First-principles data

We ran MACE-MPA-0 (machine-learned potential) on Ir$_{16}$NiPt [C2/m, no. 12] and found that its bulk modulus is 403 GPa.

We ran r2SCAN meta-GGA on Ba$_2$In (100) [Pnma, no. 62] (7.8 Å film) and found that its work function is 2.22 eV.

When the (10-10) surface of Cd2ZnS3 [P63mc] (3.5 Å film) is calculated with HSE06 hybrid DFT, the computed band gap is 3.14 eV.

We ran SevenNet-l3i5+D3(BJ) (machine-learned potential) on neutral $\mathrm{V_{N}}$ (next to 4 Ga) in In$_2$Ga$_4$N$_5$As [P3, no. 143] (36-atom cell, from the pure elements) and found that its defect formation energy is 2.75 eV.